Calculated properties

Calculations on YbOCl (space group R-3m, #166) with HSE yield a computed least direct gap of 4.35 eV.
With r²SCAN+U, we obtain for Zn3MnF8 (space group Cm, #8) an elastic constant (C44) of 9.2 GPa, an elastic constant (C55) of 9.2 GPa, an elastic constant (C66) of 12.6 GPa, an elastic constant (C15) of 12.3 GPa, an elastic constant (C25) of 7.2 GPa and an elastic constant (C35) of 15.0 GPa.